Calculated properties

According to r2SCAN ΔSCF on r2SCAN+rVV10 geometries, an N atom (bonded to 2 C and Ta; N-C 1.44 to 1.46 Å, N-Ta 2.05 Å) of intact adsorbed Ta(NMe2)5 on pristine TiN(100) (at a coverage of 0.86/nm²) (remark: not checked against measurements; the hole is probably overscreened in this small cell) has a core-level N 1s binding-energy shift (relative to N bonded to 2 C and Ta in gaseous Ta(NMe2)5, 1.45, 1.45 and 2.04 Å from its heavy neighbours, after adding the adsorbate-free surface's work function) of -1.43 eV and a final-state (screening) part of the N 1s shift (relative to N bonded to 2 C and Ta in gaseous Ta(NMe2)5, 1.45, 1.45 and 2.04 Å from its heavy neighbours, after adding the adsorbate-free surface's work function) of -1.99 eV. According to r2SCAN ΔSCF, interstitial C in wurtzite AlN in P63mc (charge +4, atom: N with 1 C at 1.38 Å and 3 Al at 1.96 to 2.09 Å, 1.4 Å from the defect) (remark: such values missed their lab check) has a core-level N 1s binding-energy shift (relative to the perfect crystal) of 4.20 eV, an initial-state part of the N 1s shift (relative to the perfect crystal) of 4.24 eV and a final-state (screening) part of the N 1s shift (relative to the perfect crystal) of -0.04 eV. At the PBEsol ΔSCF on r2SCAN+rVV10 geometries level, an N atom (in C4H12N2Si; bonded to 2 C and Si; N-C 1.45 Å, N-Si 1.69 Å) of the adsorbed product of the step O-SiH(NMe2)2* + H → O-SiH(NMe2)(NMeCH2)* + H2 (earlier: SiH(NMe2)3 binds at O-H and loses NMe2 as HNMe2) on α-cristobalite SiO2(101) slab with single (Q3) silanols at a coverage of 4.9 nm⁻² (at a coverage of 0.61/nm²) (remark: not checked against measurements; the product may have lower forms) shows a core-level N 1s binding-energy shift (relative to N bonded to 2 C and Si in gaseous SiH(NMe2)3) of 0.36 eV. According to PBEsol ΔSCF on r2SCAN+rVV10 geometries, an N atom (bonded to 2 C and Zr; one of 3 alike) of intact adsorbed Zr(NMe2)4 on amorphous Si3N4 bearing 4.3 NH2 groups and 4.3 NH groups per square nanometer (at a coverage of 0.86/nm²) (remark: not checked against measurements; one small patch, and a learned potential made the glass; the surface is metastable, as it has a lower form; partly dissociated, with a bond stretched by over 18%; a bond of the surface opens) has a core-level N 1s binding-energy shift (relative to N bonded to 2 C and Zr in gaseous Zr(NMe2)4) of -0.65 eV. At the r2SCAN ΔSCF on r2SCAN+rVV10 geometries level, an N atom (in C6H19N3Si; bonded to 2 C and Si) of reacted SiH(NMe2)3 (rearranged) on Ir(111) slab with a p(2×2) array of O adatoms in threefold fcc positions (¼ monolayer) (at a coverage of 0.98/nm²) (remark: not checked against measurements; other products may be lower; the hole is probably overscreened in this small cell) shows a core-level N 1s binding-energy shift (relative to N bonded to 2 C and Si in gaseous SiH(NMe2)3, after adding the adsorbate-free surface's work function) of 1.36 eV and a final-state (screening) part of the N 1s shift (relative to N bonded to 2 C and Si in gaseous SiH(NMe2)3, after adding the adsorbate-free surface's work function) of -1.26 eV. According to RPBE ΔSCF on r2SCAN+rVV10 geometries, an N atom (bonded to 2 Si and 2 Co of the surface) of reacted NF3 (split into N (on Co and Si) and 3 × F (on Si)) on bare CoSi2(111), ending in a Si-Co-Si trilayer (coverage 0.91 per nm²) (remark: not checked against measurements; other products may be lower) has a core-level N 1s binding-energy shift (relative to N bonded to 3 F in gaseous NF3, after adding the adsorbate-free surface's work function) of -11.97 eV. At the r2SCAN ΔSCF on r2SCAN+rVV10 geometries level, an N atom (bonded to 3 C; one of 2 alike) of intact adsorbed 1,3-dimethylimidazol-2-ylidene on a-Al2O3 with OH coverage of 7.2 nm⁻² (at a coverage of 0.90/nm²) (remark: not checked against measurements; one small patch, and a learned potential made the glass; the surface is metastable, as it has a lower form) shows a core-level N 1s binding-energy shift (relative to N bonded to 3 C in gaseous IMe) of 0.91 eV, an initial-state part of the N 1s shift (relative to N bonded to 3 C in gaseous IMe) of 1.78 eV and a final-state (screening) part of the N 1s shift (relative to N bonded to 3 C in gaseous IMe) of -0.87 eV. According to r2SCAN ΔSCF, the P–vacancy complex (P_{N}–V_{N}) in alpha-gallium nitride (charge +3, atom: N with 4 Ga at 1.88 to 2.03 Å, 3.2 Å from the defect) (remark: such values missed their lab check) has a core-level N 1s binding-energy shift (relative to the perfect crystal) of 1.29 eV, an initial-state part of the N 1s shift (relative to the perfect crystal) of 1.43 eV and a final-state (screening) part of the N 1s shift (relative to the perfect crystal) of -0.14 eV.